Calculated properties

formula	symmetry	method	result
rhombohedral FeSn₃P₆O₂₄	R3	r²SCAN+U	electron density of states mass 2.5 m_e; effective density of conduction states at 300 K 1e+20 per cm³; distance to the next conduction band of its spin 0.05 eV; distance to the conduction bottom of the other spin 4.64 eV; hole mass 28 m_e; hole density of states mass 15 m_e
orthorhombic La-Rh-Cu compound La₂Rh₂Cu	Immm	r2SCAN	absorption of a small sphere in water (400 to 700 nm) 12 μm²/μm³; absorption of a small sphere in water (700 to 1350 nm) 5.5 μm²/μm³
triclinic C₁₈H₁₈N₄O₄	P1̄	r²SCAN + SOC	valence spin splitting 0.00 meV; valence spin splitting coefficient α 0.00 eV Å; conduction spin splitting 0.00 meV; conduction spin splitting coefficient α 0.00 eV Å
NbVIr6	P-6m2	r2SCAN	quadrupole coupling size (V) 2.00 MHz; highest NQR line (V) 0.429 MHz
Ti3TeCl7	P3m1	r²SCAN+U+rVV10	volume 25.7 Å³ per atom
Ca3Zn3Al8	Immm	r2SCAN	states at the Fermi level 0.33 per eV per atom
NaHg6F12	R-3	r2SCAN	colour CIELAB (L*) 17; colour CIELAB (a*) -3; colour CIELAB (b*) -15; colour CIELAB (C*) 15
monoclinic C₇H₉N₃S	P2₁/c	r²SCAN+rVV10 shifted to the HSE06 gap	refractive index at 589 nm (at 33° from a) 1.69; refractive index at 589 nm (along b) 1.88; refractive index at 589 nm (at 32° from c) 2.00
trigonal zirconium aluminum carbide (ZrAl₄C₄)	P3̄m1	r2SCAN	plasma frequency 1.83 eV; rms Fermi velocity 3.21 ×10⁵ m/s; resistivity times mean free path 60.1 ×10⁻¹⁶ Ω m²; lowest plasma frequency 0.38 eV; highest plasma frequency 2.22 eV; resistivity times mean free path along best axis 41.7 ×10⁻¹⁶ Ω m²
La12Co5In	Immm	r2SCAN	nearest neighbours (Co–Co) 2.34 Å; nearest neighbours (La–Co) 2.66 Å; nearest neighbours (La–In) 3.53 Å
monoclinic MoTlHBr₆	C2	r²SCAN+U+rVV10	electron mass (at 2° from a) 9.2 m_e; electron mass (along b) 41 m_e
orthorhombic silver bismuth tin sulfide (AgBiSnS₄)	Imma	HSE06	calculated band gap 0.80 eV
tetragonal lithium lutetium fluoride (LiLuF₄)	I4₁/a	r2SCAN	electrons per atom (filled shells, Lu 5d) 0.9; band centre from the valence band top (filled shells, Lu 5d) -2.85 eV; electrons per atom (filled shells, Lu 4f) 14; band centre from the valence band top (filled shells, Lu 4f) -0.25 eV; electrons per atom (filled shells, F 2p) 5.6; band centre from the valence band top (filled shells, F 2p) -2.00 eV
monoclinic Mg₂AsPO₇	Cm	r2SCAN	electrons per atom (filled shells, As 4s) 0.5; band centre from the valence band top (filled shells, As 4s) -8.86 eV; electrons per atom (filled shells, As 4p) 1.2; band centre from the valence band top (filled shells, As 4p) -5.19 eV; electrons per atom (filled shells, P 3p) 1.1; band centre from the valence band top (filled shells, P 3p) -5.04 eV
NH4AmHP3O10	P-1	r²SCAN+rVV10	mean Bader basin volume (N) 15.0 Å³; mean Bader basin volume (H) 2.4 Å³; mean Bader basin volume (Am) 16.9 Å³; mean Bader basin volume (P) 2.9 Å³; mean Bader basin volume (O) 15.9 Å³
Ni(SO4)2	R3	r²SCAN+U	electrons per atom (filled shells, Ni 3d) 8.1; band centre from the valence band top (filled shells, Ni 3d) -2.48 eV; electrons per atom (filled shells, S 3p) 1.2; band centre from the valence band top (filled shells, S 3p) -6.11 eV; electrons per atom (filled shells, O 2p) 4.8; band centre from the valence band top (filled shells, O 2p) -3.15 eV
hexagonal Mn₄Te₃Se	P6̄m2	HSE06	calculated least direct gap 1.87 eV; calculated band gap with spin-orbit coupling 1.22 eV
tetragonal cobalt palladium selenide (CoPd₅Se)	P4/mmm	r2SCAN	electrons per atom (filled shells, Co 3d) 7.4; band centre from the Fermi level (filled shells, Co 3d) -3.08 eV; electrons per atom (filled shells, Pd 4d) 9.3; band centre from the Fermi level (filled shells, Pd 4d) -2.93 eV; electrons per atom (filled shells, Se 4p) 4.3; band centre from the Fermi level (filled shells, Se 4p) -5.56 eV
hexagonal MnRbCl₃	P6₃/mmc	r²SCAN+U+rVV10	electron mass (in the ab plane) 6.7 m_e
Cu2SiS3	Fdd2	r2SCAN	elastic constant (C11) 144 GPa; elastic constant (C12) 42.2 GPa; elastic constant (C13) 72.6 GPa; elastic constant (C22) 155 GPa; elastic constant (C23) 71.7 GPa; elastic constant (C33) 123 GPa
rhombohedral CaGa₃B₄O₁₂	R32	HSE06	calculated gap of one spin 7.02 eV
orthorhombic chromium boride (Cr₃B₄)	Immm	r2SCAN	nearest neighbours (B–B) 1.70 Å; nearest neighbours (Cr–B) 2.16 Å
monoclinic Gd₂OS₂	P2₁/c	r2SCAN	field gradient Vzz (O) -0.95 ×10²¹ V/m²; field gradient's asymmetry (O) 0.40; quadrupole coupling size (O) 0.591 MHz; highest NQR line (O) 0.172 MHz
trigonal tantalum vanadium iodide (TaVI₆)	P3̄1m	r²SCAN+U+rVV10	electrons per atom (filled shells, Ta 5d) 3.8; electrons per atom (filled shells, V 3d) 3.8; band centre from the valence band top (filled shells, V 3d) -1.89 eV; electrons per atom (filled shells, I 5p) 5.2; band centre from the valence band top (filled shells, I 5p) -3.33 eV
trigonal palladium ruthenium fluoride (PdRuF₆)	P3̄1c	r2SCAN	electron mass (in the ab plane) 9.1 m_e; electron mass (along c) 5.6 m_e
SrCu3	P63/mmc	r2SCAN	reflectance (450 nm) 50 %; reflectance (550 nm) 56 %; reflectance (633 nm) 63 %; reflectance (650 nm) 64 %
Mn3Ru	Cmcm	r2SCAN	field gradient Vzz (Ru) -0.30 ×10²¹ V/m²; field gradient's asymmetry (Ru) 0.41; quadrupole coupling size (Ru) 3.35 MHz; highest NQR line (Ru) 0.974 MHz
cubic Nb-V compound NbV	Pm3̄m	r2SCAN	nearest neighbours (Nb–V) 2.75 Å
cubic Ti-Co-Ir-Zn compound TiCoIrZn	F4̄3m	r2SCAN	nearest neighbours (Co–Zn) 2.58 Å; nearest neighbours (Ir–Zn) 2.58 Å; nearest neighbours (Ti–Co) 2.58 Å
rhombohedral thallium lead telluride (Tl₂PbTe₂)	R3̄m	r²SCAN+rVV10	electron density of states mass 1.1 m_e; effective density of conduction states at 300 K 2.8e+19 per cm³; distance to the next conduction band 0.39 eV; hole mass 0.14 m_e; hole density of states mass 0.17 m_e; effective density of valence states at 300 K 1.8e+18 per cm³
ScVO2(SeO3)2	P21/c	r²SCAN shifted to the HSE06 gap	refractive index at 589 nm (at 22° from c) 1.91; refractive index at 589 nm (along b) 2.00; refractive index at 589 nm (at 20° from a) 2.02
triclinic C₁₄H₁₀ClN₃O₄	P1̄	r²SCAN+rVV10 shifted to the HSE06 gap	calculated onset above band gap 0.02 eV; onset of direct absorption at 10 per μm 3.84 eV; direct absorption at 589 nm 0.00 per μm; efficiency of an ideal solar cell 0.5 μm thick by direct absorption 12.5 %